DFT results

formula  space group  case  measured  functional  result
Na₂ZnS₂  #72  -  -  r²SCAN+rVV10  enthalpy of formation -1.17 eV per atom
KAlS2  I4/mcm  -  -  time-dependent LDA  main EELS peak energy (TDDFT) 17.7 eV
LiRh₂Sn  #225  -  -  PBE  magnetic moment per atom 0.00 μB/atom
iron tetranitride  #227  -  -  r2SCAN  energy width of the hyperbolic regime 0.00 eV; C* (CIE L*C*h) 43; lightness L* 45; CIELAB red–green component 9; b* component in CIE L*a*b* color space 42; solar-weighted absorptance of a planar surface 71 %
BaMgSn  #129  -  -  PBEsol  electrical resistivity due to phonon scattering at room temperature along the least resistive direction 48.01 μΩ·cm; maximum-to-minimum directional resistivity ratio 4.40; electron-phonon resistivity at 77 K in the Ziman approximation 12.63 μΩ·cm; phonon-limited temperature coefficient of resistivity α (300 K) 0.35 % per K; Drude relaxation time at room temperature 33.4 fs; unscreened plasma energy ħω_p calculated with the PBEsol functional 1.50 eV
TaNbO₂Cl₄  #5  -  -  r²SCAN+rVV10  magnetic moment per atom 0.00 μB/atom
LuMgSn  I4/mmm  -  -  r²SCAN+rVV10  enthalpy of formation -0.58 eV per atom
LiN  #71  -  -  r²SCAN+rVV10  average volume per atom 8.9 A^3/atom
Ta₂V₃Ga  #194  pair: Ga V  -  a learned potential  ML-potential energy change for the most favourable interchange of two atoms (ML-relaxed cells, not DFT-relaxed) -0.16 eV; MLIP energy of the most stable alternative ordering relative to the crystal (smallest cells, or any cell if clearly below the crystal, relaxed with the MLIP but not DFT) -2 meV/atom
Na₂Ag₂Sn  #166  -  -  PBEsol  enthalpy of formation -0.08 eV per atom
diboron trioxide  #145  -  B2O3 (amorphous): static permittivity = 3.2 (trace sodium oxide impurity)  r2SCAN  static relative permittivity 6.5
NaLaGeSe₄  #4  -  -  r2SCAN  mass per unit volume 4.44 g/cm^3; energy relative to competing phases 22 meV/atom; cohesive energy E_c 4.02 eV per atom